Simulation summary

Zn2SeTe (R3m) by r²SCAN+D4 (remark: doubtful: it includes the strain energy of another functional's geometry) → formation energy from the elements -0.67 eV atom⁻¹
Al1 As1 Ca1 O1 (P6_3mc) by r²SCAN+D3(BJ)-ATM → formation energy from the elements -2.09 eV atom⁻¹
In2 Zn1 (I4/mcm) by HSE06 → formation energy from the elements 0.02 eV atom⁻¹
Nb2 S4 Se1 Te3 W2 (Pm) by LAK (remark: doubtful: it includes the strain energy of another functional's geometry) → formation energy from the elements -0.62 eV atom⁻¹
Al2B4As3PSb2 (Cm) by r2SCAN → formation energy from the elements -0.01 eV atom⁻¹
Co4SnGe7 (P-43m) by LDA → formation energy from the elements -0.21 eV atom⁻¹
SrMgAg5 (I-4m2) by PET-MAD-S 1.6 (machine-learned potential) → formation energy from the elements -0.20 eV atom⁻¹
Mg1 Pb2 S3 (Immm) by HSE06 → formation energy from the elements -0.82 eV atom⁻¹
Al1 Mg2 O8 Sc3 (R-3m) by r²SCAN+D3(BJ) (remark: doubtful: it includes the strain energy of another functional's geometry) → formation energy from the elements -3.49 eV atom⁻¹
Ag5 Sc1 Si1 (P4/mmm) by PBEsol+SOC (remark: doubtful: it includes the strain energy of another functional's geometry) → formation energy from the elements 0.01 eV atom⁻¹
Be3 Cd1 Se2 Te2 (R3m) by PET-MAD-S 1.6 (machine-learned potential) → formation energy from the elements -0.62 eV atom⁻¹
Fe8 Ga1 (I4/mmm) by r2SCAN → formation energy from the elements -0.04 eV atom⁻¹
Ag1 Bi3 O6 (P2/m) by MACE-MPA-0 (machine-learned potential) → formation energy from the elements -1.10 eV atom⁻¹
silver aluminium selenide (AgAlSe2) (P-4m2) by HSE06 → formation energy from the elements -0.74 eV atom⁻¹
Ca1 Cl1 Cs1 S1 (R3m) by LDA → formation energy from the elements -2.10 eV atom⁻¹
Ni1 Si2 V2 (Immm) by SevenNet-0 (machine-learned potential) → formation energy from the elements -0.52 eV atom⁻¹